DFT results

According to HSE06 on r2SCAN geometries, a Ga atom (neighbours O at 1.92, 1.97, 2.00, 2.02 and 2.06 Å; H at 1.72 Å; nearest metal Ga at 2.96 Å; 1.72 Å from the defect) at interstitial H (charge -1; as H on metal; nearest metals Ga at 1.7 Å, Zn at 1.8 Å, Ga at 2.5 Å, In at 2.9 Å and In at 3.2 Å) in melt-quenched amorphous InGaZnO4 (quench rate 3 K/ps) (remark: such values missed their lab check; a learned potential made the glass; usually not the lowest form at this charge) has a ⁷¹Ga quadrupolar coupling constant C_Q of -7.2 MHz and an EFG tensor asymmetry of 0.47.